DFT results

[r2SCAN] low-density amorphous InGaZnO4 (4.75 g/cm³), In atom (bonded to 5 O; 3.76 Å from the defect) at two interstitial H from a split H2 (charge 0; as one H on metal and a hydroxyl; the metals nearest to either H are Zn at 1.9 Å, In at 1.9 Å, Ga at 2.4 Å, In at 2.5 Å and Zn at 3.2 Å) (remark: such values missed their lab check, which had only other elements; a learned potential made the glass): nuclear quadrupole interaction constant C_Q(¹¹⁵In) = -175 MHz, ηQ = 0.86
[RPBE on r²SCAN geometries] Zr substituting for Mo in amorphous Mo2C, averaged over sites (remark: not checked against measurements; a learned potential made the glass): site-substitution energy against elemental bulk Zr and Mo = -0.37 eV
[r²SCAN+rVV10] hydroxylated α-Al2O3(0001), with 15.3 bridging OH per nm², band of the C-C stretch of CH bonded to two C and Hf (mixed with the bend of CH bonded to two C and Hf; C-C stretch of CH3 bonded to C; the 4th highest in wavenumber of 4 such; one mode per cell) at the reacting site after the step O-H* + Hf(MeCp)2Me(OMe) → O-Hf(MeCp)2(OMe)* + CH4, 1.4 nm² cell (remark: such values missed their lab check in r2SCAN+rVV10; the product may have lower forms): harmonic wavenumber = 1275 1/cm, harmonic wavenumber with deuterium substituted for hydrogen = 1224 1/cm
[rev-vdW-DF2] clean β-Ga2O3 (010) surface, ordered monolayer of the thiol C10H5F17S (R-SH → RS* + H*, R = 1H,1H,2H,2H-perfluorodecyl, H* on a surface anion), molecular coverage 2.91 nm⁻², 2 per periodic cell (remark: not checked against measurements; the uncoated surface has a lower, rebuilt form): energy change per molecule on reaction of the gas with the uncoated surface (negative if energy is released) = -2.98 eV, energy change per unit area on reaction of the gas with the uncoated surface (negative if energy is released) = -8.7 eV/nm²